compound  symmetry  functional  result
NbCl3Br  C2/m  MACE-MPA-0+D3(BJ) (machine-learned potential)  GH 6.97 GPa; E_Hill 17.66 GPa; Poisson's ratio from the Hill-averaged bulk and shear moduli 0.266
chalcopyrite SnMgAs2  -  PET-OMAD-S (machine-learned potential)  GH 20.44 GPa; E_Hill 53.81 GPa; elastic constant C11 65.92 GPa; elastic constant C12 40.10 GPa; elastic constant C13 40.43 GPa; elastic constant C33 65.82 GPa
Cs2Ca2PSb  P4mm  PET-OMat-S (machine-learned potential)  GH 10.03 GPa; E_Hill 25.10 GPa; elastic constant C11 37.64 GPa; elastic constant C12 6.34 GPa; elastic constant C13 10.02 GPa; elastic constant C33 24.97 GPa
Pd4Cu3In2  C2/m  MACE-MPA-0 (machine-learned potential)  GH 38.20 GPa; E_Hill 103.9 GPa; Poisson's ratio from the Hill-averaged bulk and shear moduli 0.359; polycrystalline longitudinal elastic wave velocity vl 4.151 km/s; shear sound speed (polycrystalline) 1.944 km/s; elastic-constant Debye temperature TD 261.6 K
strontium europium silver silicide SrEu2Ag6Si6  Fmmm  MACE-MPA-0 (machine-learned potential)  GH 37.20 GPa; E_Hill 95.26 GPa; ω_max(Γ) of the simulation cell 411.7 cm⁻¹; ΔE_mix vs. I4/mmm EuAg2Si2 and I4/mmm SrAg2Si2 2.914 meV/atom; Poisson's ratio from the Hill-averaged bulk and shear moduli 0.280; polycrystalline longitudinal elastic wave velocity vl 4.290 km/s
ordered Ba3Sn0.5Ge0.5O  Fm-3m  r2SCAN  GH 27.96 GPa; E_Hill 68.48 GPa; Poisson's ratio from the Hill-averaged bulk and shear moduli 0.224; polycrystalline longitudinal elastic wave velocity vl 3.798 km/s; shear sound speed (polycrystalline) 2.264 km/s; elastic-constant Debye temperature TD 235.3 K
Sb2S2Te  R3m  rVV10  GH 22.06 GPa; E_Hill 55.85 GPa; elastic constant C11 87.82 GPa; elastic constant C12 27.50 GPa; elastic constant C13 24.85 GPa
Ca5MgS6  C2/m  MACE-MPA-0 (machine-learned potential)  GH 38.67 GPa; E_Hill 94.77 GPa; Poisson's ratio from the Hill-averaged bulk and shear moduli 0.226; polycrystalline longitudinal elastic wave velocity vl 6.519 km/s; shear sound speed (polycrystalline) 3.881 km/s; elastic-constant Debye temperature TD 453.2 K
Y6SiSe3S2  C2/m  PET-MAD-S 1.6 (machine-learned potential)  GH 41.60 GPa; E_Hill 105.2 GPa; Poisson's ratio from the Hill-averaged bulk and shear moduli 0.265; polycrystalline longitudinal elastic wave velocity vl 5.039 km/s; shear sound speed (polycrystalline) 2.850 km/s; elastic-constant Debye temperature TD 330.4 K
rhodium aluminum boride Rh6Al2B  Fm-3m  MACE-MPA-0 (machine-learned potential)  GH 77.76 GPa; E_Hill 208.0 GPa; elastic constant C11 294.5 GPa; elastic constant C12 172.6 GPa; elastic constant C44 91.50 GPa; Poisson's ratio from the Hill-averaged bulk and shear moduli 0.337
ordered ZnGa1.5Al1.25In0.25  C2/m  MACE-MPA-0 (machine-learned potential)  GH 7.06 GPa; E_Hill 20.38 GPa; ω_max(Γ) of the simulation cell 193.3 cm⁻¹; ΔE_mix vs. Immm Zn2Ga3Al3 and Immm Zn2Ga3In3 18.03 meV/atom; Poisson's ratio from the Hill-averaged bulk and shear moduli 0.443; polycrystalline longitudinal elastic wave velocity vl 3.546 km/s
Cs4Co2Se3SF2  Cm  PET-OMat-S (machine-learned potential)  GH 21.01 GPa; E_Hill 53.83 GPa; ω_max(Γ) of the simulation cell 279.7 cm⁻¹; ΔE_mix vs. P-3m1 Cs2CoS2F and P-3m1 Cs2CoSe2F 2.807 meV/atom; Poisson's ratio from the Hill-averaged bulk and shear moduli 0.281; polycrystalline longitudinal elastic wave velocity vl 3.578 km/s
Pd3Cd intermetallic  P63/mmc  PET-MAD-S 1.6 (machine-learned potential)  GH 39.89 GPa; E_Hill 109.5 GPa; elastic constant C11 190.4 GPa; elastic constant C12 126.9 GPa; elastic constant C13 104.1 GPa; elastic constant C33 237.0 GPa
hafnium tungsten nitride HfW3N2  P4mm  PET-OMat-S (machine-learned potential)  GH 132.3 GPa; E_Hill 344.3 GPa; elastic constant C11 416.8 GPa; elastic constant C12 239.9 GPa; elastic constant C13 197.7 GPa; elastic constant C33 492.1 GPa
Fe2CoPt3 intermetallic  Cmmm  SevenNet-0 (machine-learned potential)  GH 68.68 GPa; E_Hill 187.3 GPa; Poisson's ratio from the Hill-averaged bulk and shear moduli 0.364; polycrystalline longitudinal elastic wave velocity vl 4.538 km/s; shear sound speed (polycrystalline) 2.100 km/s; elastic-constant Debye temperature TD 296.3 K
strontium tin fluoride SrSnF6  Fm-3m  SevenNet-l3i5 (machine-learned potential)  GH 16.14 GPa; E_Hill 43.33 GPa; elastic constant C11 117.8 GPa; elastic constant C12 9.74 GPa; elastic constant C44 4.92 GPa; Poisson's ratio from the Hill-averaged bulk and shear moduli 0.342